First-principles data

F6Mn2Sr (space group P-31m)
functional: GGA-PBEsol
remark: without LO-TO splitting
top optical phonon: 414 cm⁻¹

AlAu8Pd2 (space group C2/m)
functional: GGA-PBEsol
remark: without LO-TO splitting
top optical phonon: 199 cm⁻¹